Simulation summary

[r²SCAN on r²SCAN+rVV10 geometries] Ru(0001)-p(2×2)-O (θ = 1/4, hcp sites), surface Ru atom (bonded to 9 Ru, and to O of the adsorbate; 1.2 Å below the adsorbate-free surface's top heavy atom) beside reacted SOCl2 (split into OS (on Ru) and 2 × Cl (on Ru)), at a coverage of 0.99/nm² (remark: other products may be lower): Bader charge of Ru (ground state) = 0.25 e, Bader charge of Ru (with the core hole, counting its charge) = -0.07 e